| Crystal | System | Method | Remark | Quadrupole coupling C_Q of ¹⁷O [MHz] |
|---|---|---|---|---|
| amorphous InGaZnO4 with a low mass density of 4.75 g cm⁻³ | O atom (bonded to 1 Ga and 3 Zn at 1.86 to 2.05 Å), defect-free, melt-quenched sample 5 | LAK on r2SCAN geometries | such values missed their lab check; a learned potential made the glass | -2.61 |